Simulation summary

When a freestanding 1.8 nm (111) film of cobalt [#225] (9 atomic layers) is calculated with RPBE on rescaled PBEsol geometries (remark: a lower magnetic state may have been missed), the maximum atomic magnetic moment is 1.76 μB, the lowest signed atom-resolved magnetic moment (positive along the largest moment) is 1.70 μB and the net total of the atom-resolved magnetic moments (9-atom cell) is 15.44 μB. We ran r2SCAN on a freestanding 0.66 nm (111) film of rhodium [#225] (3 atomic layers, with 8 H atoms/nm² adsorbed in an ordered layer on the top face) (remark: magnetic here, unlike the bulk, perhaps spuriously; functionals differ widely on its moments) and found that its maximum atomic magnetic moment is 0.65 μB, its lowest signed atom-resolved magnetic moment (positive along the largest moment) is 0.00 μB and its net total of the atom-resolved magnetic moments (7-atom cell) is 3.13 μB.